Calculated properties

We ran PET-OMAD-S (machine-learned potential) on Al2PAs in P3m1 (+2.4% biaxial strain in the (0001) plane) and found that its E_strain is 12.32 meV/atom and its average in-plane stress (tensile positive) is 3.709 GPa.